{"formula": "Hf3VCo4", "sg": "P4/mmm, No. 123", "case": "+2% biaxial strain in the (001) plane, other dimensions held", "xc": "DFT (PBEsol)", "remark": "doubtful", "strain energy per atom [meV per atom]": 12.60}